Calculated properties

## wet-etch step in which aqueous HF$_2$⁻ and NH$_4$⁺ together break the Si-Ge bond of the SiGe model SiH$_2$(GeH$_3$)-GeH$_3$, 3 further explicit waters, etchant at 1 mol/L, its parts already together, associative path
B3LYP-D4/C-PCM results
remark: this method missed its lab check; rough, as its top isn't a saddle; ωB97M-V's barriers for Ge and SiGe are far above those from measured etch rates
increase in Gibbs energy at 25 °C across the pair of points setting the barrier in ωB97M-V: 103.5 kJ/mol

## β-Si$_3$N$_4$ (P6$_3$/m), aluminum-oxygen pair ($\mathrm{Al_{Si}}$–$\mathrm{O_{i}}$), charge 0, spin 1/2, about C1 symmetry, nucleus: Al with 4 N at 1.80 to 1.99 Å and 1 O at 1.99 Å, part of the defect, 1.99 Å from the atom with the most spin
DD-PBE0 on HSE06 geometries results
remark: the isotropic part lacks core polarization
²⁷Al isotropic hyperfine coupling constant: -20.1 MHz
axial part b of the aluminum-27 hyperfine interaction (A∥ = A$_{iso}$ + 2b): 0.59 MHz

## dissociation of gas-phase CHI⁺ into CI⁺ and H
ωB97M-V//ωB97X-D3(BJ) results
remark: not checked against measurements
dissociation energy at 0 K: 3.43 eV

## SiH3OCH(CH2N(CH3)2)(CH3) adsorbed on Ni-terminated δ-Ni2Si(100) (axes b < a < c)
r2SCAN+rVV10//rev-vdW-DF2 results
remark: the same calculation in rev-vdW-DF2 missed its lab check; some starts fell apart, so it may be short-lived
adsorption energy E$_{ads}$ (negative = bound): -3.53 eV
formation energy relative to CH$_4$(g), NH$_3$(g), H$_2$O(g), SiH$_4$(g) and H$_2$(g): 0.83 eV

## the aqueous equilibrium [Zr(C2O4)(OH)2(H2O)3] + C2H2O4 ⇌ [Zr(C2O4)2(H2O)4] + H2O, ligand, in any protonation state: oxalate
r2SCAN-D4/SMD//B3LYP-D4 with 12 explicit outer waters results
remark: not checked against measurements, and ωB97M-V/SMD's mean absolute error on binding constants is 1.8 log units
log K at 25 °C: 8.6

## electron-attachment-induced cleavage of vapor-phase SeH(CF$_3$) into neutral Se(CF$_3$) and the atomic hydrogen anion
B2GP-PLYP-D3(BJ)//ωB97X-D3(BJ) results
remark: not checked against measurements
thermodynamic threshold (T = 0 K): 2.69 eV

## amorphous InGaZnO$_4$ quenched at 270 K/ps, O atom (bonded to 2 In and 2 Zn; to 2 In and 1 Zn without the defect; 2.80 Å from the defect) at interstitial H (charge -1; as a hydroxyl; nearest metals Zn at 2.6 Å, In at 2.6 Å, In at 2.7 Å, Ga at 3.0 Å and In at 3.4 Å)
HSE06 on r2SCAN geometries results
remark: such values missed their lab check; a learned potential made the glass; metals trap two of the electrons, and in HSE06 such forms are almost never as stable as charge +1
C_Q(¹⁷O): 4.48 MHz

## Pca2₁ HfO$_2$:N (3.12% anion-site substitution, 1.56% of O sites vacant for charge compensation), (111) film at +2% biaxial strain, Hf32O61N2 cell, single domain, axis 1 the long one and 3 along the polarization as counted from fluorite
r2SCAN+rVV10 results
remark: not checked against measurements
out-of-plane d$_{33}$,f of a substrate-clamped film: -0.53 pm/V

## antipolar orthorhombic (Pbca) ZrO2 with Si on 6.25% of the cation sites, clamped to the polar phase's (111) plane at +3% biaxial strain, in its own lowest orientation, one quasi-random Zr30Si2O64 cell
LDA results
remark: not checked against measurements
min(a$_{pc}$, b$_{pc}$, c$_{pc}$): 5.060 Å
middle pseudocubic lattice parameter: 5.077 Å
largest pseudocubic lattice parameter: 5.238 Å

## gas-phase ion-pair formation e⁻ + HfCp2(OMe) → HfCp(OMe)⁺ + Cp⁻ + e⁻
PBE0-D3(BJ)//ωB97X-D3(BJ) results
remark: not checked against measurements
thermodynamic threshold (T = 0 K): 8.42 eV

## a-InGaZnO (In:Ga:Zn = 1:3:6), Ga atom (neighbours O at 1.81, 1.84, 1.87 and 1.88 Å; nearest metal Zn at 2.89 Å; 2.83 Å from the defect) at interstitial H (charge 0; as H on metal; nearest metals Zn at 1.7 Å, Zn at 1.7 Å, Ga at 2.8 Å, Zn at 2.8 Å and Zn at 3.1 Å)
r2SCAN results
remark: a learned potential made the glass; the structure isn't a minimum in HSE06; this method's Ga and In couplings were 30 to 70% too small in two measured radicals; the isotropic part lacks core polarization; this form is never the stable one in HSE06
⁶⁹Ga isotropic HFC constant: -31.5 MHz
⁶⁹Ga hyperfine tensor eigenvalue closest to zero: -31.0 MHz
⁶⁹Ga hyperfine coupling A$_{yy}$ (intermediate-magnitude principal value): -31.5 MHz
principal value of A(⁶⁹Ga) with the largest magnitude: -32.2 MHz

## a-InGaZnO (In:Ga:Zn = 4:1:1), In atom (bonded to 6 O; 3.60 Å from the defect) at interstitial H (charge -1; as H on metal; nearest metals In at 1.7 Å, In at 2.1 Å, In at 3.1 Å, Ga at 3.2 Å and Ga at 3.4 Å)
HSE06 on r2SCAN geometries results
remark: such values missed their lab check, which had only other elements; a learned potential made the glass; usually not the lowest form at this charge
nuclear quadrupole interaction constant C_Q(¹¹⁵In): -150 MHz

## gas-phase reaction Ti(N(CH3)2)4 + SiH(NH2)3 → TiH(N(CH3)2)3 + Si(NH2)3(N(CH3)2), second reactant: a molecular model of a hydride on nitride; surface modeled: silicon nitride
ωB97X-D3(BJ) results
S(products) − S(reactants) at 298 K and 1 bar: -11.7 J/(mol K)
ZPE correction to ΔH$_{rxn}$: 1.6 kJ/mol

## an isolated pair of neutral Rb and Rh atoms, lowest electronic state found, head-on collision, by centre-of-mass energy
scalar-relativistic r2SCAN results
remark: not checked against measurements
distance of closest approach at 1000 eV: 0.659 Å
distance of closest approach at 3000 eV: 0.469 Å

## bare Si(111), with adatoms and rest atoms (2×2), recoil ejection of Si from the surface, kick along the outward normal to the Si atom, which has 3 Si-Si bonds to the surface and lies 0.70 Å below the highest atom, 1.54 nm² cell at 0 K
HSE06 on r2SCAN geometries results
remark: the same calculation in r2SCAN missed its lab check on differences between elements' cohesive energies
vertical dissociation energy for removing a neutral silicon atom at fixed geometry: 6.58 eV

## TaC (Fm-3m), tungsten diffusing by the vacancy mechanism, on Ta's site, paired with a vacancy of Ta, rich limits set by the pure elements or spontaneous vacancies, ignoring other compounds
RPBE on r2SCAN geometries results
remark: the same calculation in r2SCAN missed its lab check; diffusion in real samples may be far faster
Q with thermal equilibrium vacancies (Ta-rich limit): 7.21 eV
Q with thermal equilibrium vacancies (C-rich limit): 6.79 eV